[r2SCAN meta-GGA] Hf0.925Si0.075O2 in P21/c, random alloy: volume per atom = 11.4 Å³ per atom
[r2SCAN+rVV10] BaAgBi1−xPx (x = 0.767) in P63/mmc, random solid solution: volume per atom = 27.4 Å³ per atom
[r2SCAN meta-GGA] CaFe2O4-type La2BaO4: volume per atom = 17.9 Å³ per atom
[r2SCAN meta-GGA] Ti2In0.25Al0.75N in P63/mmc, random alloy: volume per atom = 13.4 Å³ per atom